First-principles data

At the rev-vdW-DF2 level, the band of the bend of OH bonded to three Mg (the lower in wavenumber of 2 such; 2 modes per cell) at the reacting site after the step O-H* + HfCl4 → O-HfCl3* + HCl on hydroxylated MgO(111), with 13.1 bridging OH per nm² (0.9 nm² cell) (remark: such values missed their lab check in r2SCAN+rVV10; the product may have lower forms; less sure, as it couples to atoms that were held) shows a harmonic freq. (intensity-weighted avg.) of 685 cm⁻¹.
At the r2SCAN with a full core hole level, an O atom (neighbours In at 2.09 Å (which has 5 O), In at 2.14 Å (5 O), In at 2.22 Å (5 O), In at 2.32 Å (5 O); 2.66 Å from the defect) at an O vacancy (charge +2; the missing O was bonded to 3 In; nearest metals In at 2.3 Å, In at 2.5 Å, In at 2.7 Å, Ga at 3.2 Å and Ga at 3.6 Å) in amorphous InGaZnO4 of low density (4.75 g/cm³) (1 eV broadening, energy scale calibrated to ZnO's measured peak) (remark: not checked against measurements; a learned potential made the glass) shows an O K-edge absorption intensity at the top of peak 1 of 2 (as a cross section) of 1.24 Mb and a σ_peak (O K-edge, 2nd of 2 peaks) of 0.64 Mb.
According to harmonic transition-state theory on optB88-vdW//rev-vdW-DF2, SiF2(CH3)2(a) → SiF2CH3(a) + CH3(a) on the tungsten (110) surface (remark: the same calculation in rev-vdW-DF2 missed its lab check on barriers; the saddle is mainly another motion than the bond's breaking) has a log10 k_fwd (s⁻¹) at 200 °C of 3.4, a log10 k_fwd (s⁻¹) at 300 °C of 4.7, a log10 k_fwd (s⁻¹) at 400 °C of 5.7, a log10(k_rev/s⁻¹) at 300 °C, per site at unit coverages of -2.4 and a log10 of the reaction probability per incident gas molecule at 300 °C of -7.0.
At the transition-state theory on optB88-vdW//r2SCAN+rVV10 level, tricarbonyl(cycloheptatriene)molybdenum adsorbed on a full inhibitor layer of (dimethylamino)trimethylsilane (bound by SiMe3(NMe2) + H* → SiC3H9* + C2H7N; 2.8 per nm²) on non-crystalline SiO2 with 4.1 surface OH groups per square nanometer (1.45 nm² supercell) (remark: not checked against measurements; one patch of a glass that a learned potential made; the slab has a lower form; with estimated vibrations) shows a log10(k_des/s⁻¹) for molecular desorption at 150 °C of 9.3, a log10(k_des/s⁻¹) for molecular desorption at 250 °C of 11.0 and a log10(k_des/s⁻¹) for molecular desorption at 350 °C of 12.1.
According to DD-RSH-CAM, W_Si in sinoite (disilicon dinitride oxide) has an emission linewidth at 300 K for electron capture by the +1 charge state of 0.80 eV.
According to HISS + transition-state theory with a kT/h prefactor, near-interface oxygen vacancy in a-SiO2/a-InGaZnO4 (1.6 Å into the amorphous SiO2 from interface 1, total charge +1, reaction: H in the O vacancy → the vacancy + H on a nearby anion) (remark: one path at one site in one model; may include a change elsewhere in the stack; not checked against measurements) has a log10 of the ZPE-corrected forward rate constant in s⁻¹ at 125 °C of -14.9, a log10 of the ZPE-corrected forward rate constant in s⁻¹ at 400 °C of -3.3, a log10(k_rev/s⁻¹) with zero-point energy correction at 125 °C of -15.8 and a log10(k_rev/s⁻¹) with zero-point energy correction at 400 °C of -3.8.
According to transition-state theory on CCSD(T)//PBE0-D3(BJ), the gas-phase reaction TiCl4 + HF → TiFCl3 + HCl (remark: not checked against measurements; the barrier from the reactants' complex may be much higher) has a common logarithm of the pseudo-unimolecular rate constant in s⁻¹ at 200 °C with the co-reactant at 100 Pa of -1.1, a common logarithm of the pseudo-unimolecular rate constant in s⁻¹ at 300 °C with the co-reactant at 100 Pa of -0.3 and a common logarithm of the pseudo-unimolecular rate constant in s⁻¹ at 400 °C with the co-reactant at 100 Pa of 0.3.
At the r2SCAN meta-GGA level, non-polar orthorhombic (Pbcn) Hf0.5Zr0.5O2 with Sc on 3.12% of the cation sites and Ta on 3.12% of the cation sites (stress-free, one quasi-random Hf15Zr15ScTaO64 cell) (remark: not checked against measurements) shows a total energy difference with respect to the polar Pca2_1 polymorph of 37.3 meV per formula unit.
According to r2SCAN meta-GGA, Hf0.75Zr0.25O2 in the monoclinic P21/c structure with 4.69% O-site vacancies, uncompensated (fully relaxed, single Hf24Zr8O61 SQS) (remark: not checked against measurements) has a total energy difference with respect to the polar Pca2_1 polymorph of -46.9 meV per formula unit.
At the ωB97X-D3(BJ) level, the gas-phase reaction SiCl3(CH2CH2CH3) + Si(NH2)3 → SiCl2(CH2CH2CH3) + SiCl(NH2)3 (second reactant: a molecular model of a K centre, which is a threefold Si with an unpaired electron; surface modeled: silicon nitride) shows a r(Si–Cl) of the reacting bond in the first reactant of 2.04 Å, a Mayer's bond order for the reacting silicon-chlorine bond in the first-listed reactant of 1.20 and a q(Si) (Hirshfeld, reactant 1) of 0.36 e.
According to r2SCAN+rVV10, an m-HfO2 (011) slab in vacuum (P21/c, 8 cation layers) (surface oxygen replaced by fluorine (2 F per O), 2 O exchanged per side per 37 Å²) (remark: not checked against measurements) has a layer-averaged cation Bader charge (cation layer 1 from the surface, mean of top and bottom) of 2.70 e, a layer-averaged cation Bader charge (cation layer 2 from the surface, mean of top and bottom) of 2.67 e, a layer-averaged cation Bader charge (cation layer 3 from the surface, mean of top and bottom) of 2.65 e and a layer-averaged cation Bader charge (cation layer 4 from the surface, mean of top and bottom) of 2.65 e.
At the HSE06 on r2SCAN geometries level, the (111) ISF in indium arsenide [#216] (stretched by 3% perpendicular to the plane, with the work term for that constant stress included) (remark: not checked against measurements; the cell has little or no gap) shows a planar fault energy of 22.2 mJ/m².